tetragonal TiTaNiAl5 (P4/mmm)
functional: DFT (PBEsol)
density of states within about 0.4 eV of the Fermi level: 0.747 states/eV per atom
spin polarisation near the Fermi level: 2.60 %
largest spin moment on one atom: 0.396 μB

cubic Ta3Co (Pm-3n)
functional: r2SCAN meta-GGA
density of states within about 0.4 eV of the Fermi level: 0.678 states/eV per atom

Ca4YSe5 (I4/m), P substituting for Se (next to 4 Ca and 2 Y), 1 in 15
functional: HSE06 hybrid DFT
density of states within about 0.4 eV of the Fermi level: 0.179 states/eV per atom

monoclinic TiMo3S2Se6 (Cm), N dopant on a S site (next to 3 Mo), 1 out of 4
functional: BEEF-vdW
density of states within about 0.4 eV of the Fermi level: 0.381 states/eV per atom

marcasite-type ruthenium dinitride
functional: HSE06 hybrid DFT
density of states within about 0.4 eV of the Fermi level: 0.247 states/eV per atom

LaFeSn3 (I4mm)
functional: AM05
density of states within about 0.4 eV of the Fermi level: 0.595 states/eV per atom

HfGa2-type TiAl2, Bi dopant on a Ti site, 1 out of 8
functional: HSEsol
density of states within about 0.4 eV of the Fermi level: 0.383 states/eV per atom

rhombohedral Ba6PtAu2Zn (R3)
functional: HSE06 hybrid DFT
density of states within about 0.4 eV of the Fermi level: 0.654 states/eV per atom

monoclinic Ti5ZnAl2 (C2/m), Pb dopant on an Al site, 1 out of 8
functional: vdW-DF2
density of states within about 0.4 eV of the Fermi level: 1.052 states/eV per atom

orthorhombic WMoSiGe3 (Amm2)
functional: r2SCAN-L
density of states within about 0.4 eV of the Fermi level: 0.215 states/eV per atom

cubic Co3AuN (Pm-3m), Ga dopant on an Au site, 1 out of 8
functional: WC
density of states within about 0.4 eV of the Fermi level: 1.079 states/eV per atom
spin polarisation near the Fermi level: -58.31 %
net spin moment of the cell: 30.01 μB
largest spin moment on one atom: 1.269 μB

trigonal Ta2MoCo9 (P-3m1)
functional: DFT (PBEsol)
density of states within about 0.4 eV of the Fermi level: 0.956 states/eV per atom